| formula | case | functional | remark | initial-state Zn 2p binding-energy shift from the perfect crystal (mean over 12 atoms 3.2 Å from the defect's centre) [eV] |
|---|---|---|---|---|
| wurtzite ZnO | Al substitutional on Zn, q = +1 | DFT (r2SCAN) | such values missed their lab check, which had only other elements | 0.55 |